Calculated properties

Task: estimate the r²SCAN result for oxygen as an impurity at the asymmetrical 22° (10 9̄ 1̄ 7)//(5 1̄1 6 7) boundary in h.c.p. ruthenium (lowest-energy configuration from the search, coverage 3.37 nm⁻²) (remark: not checked against measurements; a lower structure may exist).
Answer: per-solute average segregation energy vs. the ground-state site in bulk Ru, negative if bound -2.49 eV